Crystal; Symmetry; Case; Theory; Remark; Result
zinc-blende aluminum phosphide; F-43m; Be dopant on an Al site (Be_Al), net charge -1 e; r²SCAN; -; direction-independent on-site spring constant k of beryllium 7.0 eV/Å²
β-silicon nitride; -; Be dopant on a Si site (Be_Si), net charge -2 e; PBEsol; -; "smallest eigenvalue of the on-site force-constant matrix of Be 12.0 eV/Å²; on-site force constant of Be along the intermediate principal axis 13.2 eV/Å²; maximum principal value of the onsite force-constant tensor Φii of the beryllium atom 14.0 eV/Å²"
3C-silicon carbide; F-43m; Be dopant on a Si site (Be_Si), net charge: -1, unpaired electrons: 1; PBEsol; "its small supercell probably lowers the symmetry; from a small supercell, whose images affect the defect strongly; sensitive to a small gap between the defect's levels"; "smallest eigenvalue of the on-site force-constant matrix of Be 5.8 eV/Å²; on-site force constant of Be along the intermediate principal axis 9.7 eV/Å²; maximum principal value of the onsite force-constant tensor Φii of the beryllium atom 11.5 eV/Å²"
zinc-blende ZnSe; F-43m; Be on Zn's site, neutral; r²SCAN; "a lower structure may have been missed; this charge state may not be the stable one"; direction-independent on-site spring constant k of beryllium 6.0 eV/Å²
zinc-blende boron arsenide; -; Be dopant on a B site (Be_B), net charge -1 e; HSE06; -; direction-independent on-site spring constant k of beryllium 14.6 eV/Å²
cubic gallium arsenide; -; Be dopant on a Ga site (Be_Ga), net charge -1 e; r²SCAN; -; direction-independent on-site spring constant k of beryllium 6.9 eV/Å²